Computed values

amorphous InGaZnO_x (In/Ga/Zn molar ratio 2/3/1), nearest metal to an H on metal at an O vacancy holding two H (charge 0) by LAK ΔSCF on r2SCAN geometries (remark: not checked against measurements; a learned potential made the glass; some sites include a lasting rearrangement of the glass) → core-level In 3d binding-energy shift (relative to its element's mean in the defect-free film, highest of 5 sites where that is In) 0.18 eV, scatter (1σ) of the core-level In 3d binding-energy shift (over 5 sites where that is In) 0.18 eV